{"formula": "reaction Ti(N(CH3)2)2Cl2* + H* → Ti(N(CH3)2)Cl2* + HN(CH3)2* on Al-terminated Al3Ti(110) precovered with 17.1 H per nm²", "case": "A = 1.4 nm²", "xc": "optB88-vdW//rev-vdW-DF2", "remark": "the same calculation in rev-vdW-DF2 missed its lab check on clean surfaces' barriers; the surface itself rearranges; the layer rearranges into a higher form than its reference, and a lower one may exist; the search may have missed a lower arrangement of the layer", "transition-state destabilization relative to the clean surface, both energies referenced to the gas (positive = less stable) [eV]": 0.91}
{"formula": "step MoF5* + Al* → MoF4* + AlF* on Mo(110) with a preadsorbed Al coverage of 14.3 nm⁻²", "case": "A = 1.12 nm²", "xc": "RPBE//rev-vdW-DF2", "remark": "the clean surface's value is doubtful", "transition-state destabilization relative to the clean surface, both energies referenced to the gas (positive = less stable) [eV]": 0.85}
{"formula": "step CH3CH2OH* → CH3CHOH* + H* on DMBD-precovered Ru(0001) (1.3 DMBD/nm²)", "case": "1.59 nm² cell, dmbd: 2,3-dimethylbutadiene", "xc": "optB88-vdW//rev-vdW-DF2", "remark": "the same calculation in rev-vdW-DF2 missed its lab check on clean surfaces' barriers; the clean surface's cell may differ in width", "transition-state destabilization relative to the clean surface, both energies referenced to the gas (positive = less stable) [eV]": 0.16}
{"formula": "N2O(a) → N2(a) + O(a) on Ir(111) precovered with 1.9 hexafluoroacetylacetonato ligands/nm²", "case": "1.61 nm² cell, hfac: hexafluoroacetylacetonate", "xc": "RPBE//rev-vdW-DF2", "remark": "the clean surface's cell may differ in width; the top lies below the separated reactants or products", "transition-state destabilization relative to the clean surface, both energies referenced to the gas (positive = less stable) [eV]": 0.33}
{"formula": "surface reaction Si2H6* → SiH3SiH2* + H* on silicon-terminated tetragonal MoSi2(112) precovered with 2.4 (CH3)3CN/nm²", "case": "A = 1.65 nm²", "xc": "RPBE//rev-vdW-DF2", "remark": "the clean surface's cell may differ in width; it binds differently on the clean surface", "transition-state destabilization relative to the clean surface, both energies referenced to the gas (positive = less stable) [eV]": 0.85}
{"formula": "the reaction H2O* → OH* + H* on Si-terminated NiSi2(111) precovered with 15.6 Si per nm²", "case": "1.15 nm² cell", "xc": "rev-vdW-DF2", "remark": "this method missed its lab check on clean surfaces' barriers; the surface itself rearranges; it binds differently on the clean surface", "transition-state destabilization relative to the clean surface, both energies referenced to the gas (positive = less stable) [eV]": -0.07}
{"formula": "the reaction SiH2Cl2* → SiH2Cl* + Cl* on Si-terminated Mo3Si(110) precovered with 17.7 Mo per nm²", "case": "1.35 nm² cell", "xc": "optB88-vdW//rev-vdW-DF2", "remark": "the same calculation in rev-vdW-DF2 missed its lab check on clean surfaces' barriers; a reactant or product has no intact minimum; it binds differently on the clean surface; further bonds break past the saddle", "transition-state destabilization relative to the clean surface, both energies referenced to the gas (positive = less stable) [eV]": -0.10}
{"formula": "reaction Ru(tmm)(CO)3* → Ru(CH2C(CH)CH2)(CO)3* + H* on Al-terminated RuAl(100) precovered with 1.9 tmm per nm²", "case": "1.61 nm² cell, tmm: trimethylenemethane", "xc": "rev-vdW-DF2", "remark": "this method missed its lab check on clean surfaces' barriers; it binds differently on the clean surface", "transition-state destabilization relative to the clean surface, both energies referenced to the gas (positive = less stable) [eV]": -0.10}
{"formula": "reaction Rh(acac)(cod)* → Rh(CH3C(O)CHC(CH2)O)(cod)* + H* on Rh(111) precovered with 4.5 C2H5 per nm²", "case": "1.57 nm² cell, acac: acetylacetonate, cod: 1,5-cyclooctadiene", "xc": "r2SCAN+rVV10//rev-vdW-DF2", "remark": "the same calculation in rev-vdW-DF2 missed its lab check on clean surfaces' barriers; the slab's lower magnetic state isn't used; it binds differently on the clean surface", "transition-state destabilization relative to the clean surface, both energies referenced to the gas (positive = less stable) [eV]": 2.78}
{"formula": "cleavage of SiH3CH3* into SiH2CH3* and H* on the (111) face of Ni/Si-terminated NiSi predosed with 1.9 Me-amd per square nanometre", "case": "1.54 nm² cell, Me-amd: N,N'-dimethylacetamidinate", "xc": "r2SCAN+rVV10//rev-vdW-DF2", "remark": "the same calculation in rev-vdW-DF2 missed its lab check on clean surfaces' barriers; the search may have missed a lower arrangement of the layer; the clean surface's cell may differ in width; it binds differently on the clean surface", "transition-state destabilization relative to the clean surface, both energies referenced to the gas (positive = less stable) [eV]": 0.37}
{"formula": "SiHCl3(ads) → SiCl3(ads) + H(ads) on C54 TiSi2(111) (Si termination, N(CH3)2 precoverage 3.7 nm⁻²)", "case": "A = 1.36 nm²", "xc": "RPBE//rev-vdW-DF2", "remark": "the barrier may be too high, as the path starts above the reactants' lowest state; the layer rearranges into a higher form than its reference, and a lower one may exist; DFT didn't follow the whole path; the clean surface's value is doubtful", "transition-state destabilization relative to the clean surface, both energies referenced to the gas (positive = less stable) [eV]": 1.71}
{"formula": "elementary step SiH2I2* → I* + SiH2I* on an Si-terminated MnP-type RhSi(011) slab (lattice setting b < a < c) carrying 12.6 preadsorbed Si per nm²", "case": "A = 1.58 nm²", "xc": "optB88-vdW//rev-vdW-DF2", "remark": "the same calculation in rev-vdW-DF2 missed its lab check on clean surfaces' barriers; the search may have missed a lower arrangement of the layer; it binds differently on the clean surface", "transition-state destabilization relative to the clean surface, both energies referenced to the gas (positive = less stable) [eV]": -0.11}
{"formula": "the reaction CH2CHCH* → CH2CCH* + H* on Al/Rh-terminated RhAl(110) precovered with 5.9 Al(CH3) per nm²", "case": "1.01 nm² cell", "xc": "rev-vdW-DF2", "remark": "this method missed its lab check on clean surfaces' barriers; the barrier may be far too high, as the path may not begin at the reactant's lowest pose; the layer rearranges into a higher form than its reference, and a lower one may exist; only an estimate, as no saddle converged", "transition-state destabilization relative to the clean surface, both energies referenced to the gas (positive = less stable) [eV]": 1.96}
{"formula": "the reaction WOF4* → WOF3* + F* on Si-terminated tetragonal WSi2(112) precovered with 4.8 CH3 per nm²", "case": "1.24 nm² cell", "xc": "RPBE//rev-vdW-DF2", "remark": "the layer rearranges into a higher form than its reference, and a lower one may exist; it binds differently on the clean surface; the clean surface's value is doubtful", "transition-state destabilization relative to the clean surface, both energies referenced to the gas (positive = less stable) [eV]": 1.70}